Simulation summary

compound & symmetry & system & method & calculated E$_{gap}$ [eV] \\
\hline
KAs$_{2}$ & #12 & (110) facet, d$_{slab}$ = 13.7 Å & vdW-DF-cx & 0.63 \\